formula  symmetry  case  functional  result
ZrTeS2  #6  +2% biaxial strain in the (001) plane  r2SCAN+D3(BJ)  energy relative to the unstrained cell 5.610 meV/atom; mean in-plane stress, positive in tension 1.823 GPa
YCaSe2  #123  -  DFT (PBEsol)  lowest optical phonon at the zone centre (negative if imaginary) 84.15 cm⁻¹
ordered Sn0.3Ge0.4Si0.3  #44  +0.75% biaxial strain in the (001) plane  hybrid DFT (HSE06)  longest distance from Si to its first shell of neighbours 2.588 Å; strain normal to the (001) plane -0.567 %
ZrTe2  #186  +3.6% uniaxial strain along [11-20]  r2SCAN+D3(BJ)  density of states within about 0.2 eV of the Fermi level 0.219 states/eV per atom; energy relative to the unstrained cell 8.137 meV/atom; uniaxial stress, positive in tension 2.287 GPa